Cd1 Cu1 Ga1 S3 [Cc], (33$\bar{1}$)-oriented surface
functional: r2SCAN+rVV10
surface energy σ: 0.69 J/m²

Mg1 Pt2 [Fd$\bar{3}$m], (210)-oriented surface
functional: r2SCAN meta-GGA
surface energy σ: 1.36 J/m²

Cu2HfGa [P63/mmc], (10-11) surface
functional: DFT (PBEsol)
remark: perhaps lowered by a distortion
surface energy σ: 2.11 J/m²

Bi1 O2 Sc2 [I4/mmm], (001)-oriented surface
functional: r2SCAN meta-GGA
surface energy σ: 0.81 J/m²

MgCd3Se4 [P-43m], (331) surface
functional: r2SCAN meta-GGA
surface energy σ: 0.53 J/m²

Cu1 Ga3 Ti5 [P6$_3$/mcm], (0001)-oriented surface
functional: r2SCAN meta-GGA
surface energy σ: 1.86 J/m²

Na5WO4N [Cmc21], (111) surface
functional: r2SCAN+rVV10
remark: may be polar
surface energy σ: 0.88 J/m²

TiPt4Zn3 [Pmma], (001) surface
functional: r2SCAN meta-GGA
surface energy σ: 1.44 J/m²

Ge2 La1 Ni5 [Immm], (013)-oriented surface, nonmagnetic calculation
functional: r2SCAN meta-GGA
surface energy σ: 1.42 J/m²

P8 Ra1 [P$\bar{1}$], (001)-oriented surface
functional: r2SCAN meta-GGA
surface energy σ: 0.52 J/m²

Hf1 N6 Ta3 [P2$_1$/m], (20$\bar{1}$)-oriented surface
functional: r2SCAN meta-GGA
surface energy σ: 1.37 J/m²

BaAg2SiTe4 [I222], (010) surface
functional: r2SCAN+rVV10
surface energy σ: 0.34 J/m²